Calculated properties

tetragonal ZnCdMg6S8 (P4/mmm), Bi at the S position (BiS) (next to 6 Mg), 1 in 16
functional: DD-PBE0
remark: doubtful
total spin moment per cell: 1 Bohr magnetons
highest spin moment of any atom: 0.331 Bohr magnetons

tetragonal Cu3Rh (I4/mmm), Fe at the Cu position (FeCu) (site 1 of 2), 1 in 24
functional: r2SCAN+rVV10
density of states within about 0.4 eV of the Fermi energy: 0.687 states/eV per atom
degree of spin polarisation around E_F: -14.66 %
total spin moment per cell: 5.827 Bohr magnetons
highest spin moment of any atom: 3.395 Bohr magnetons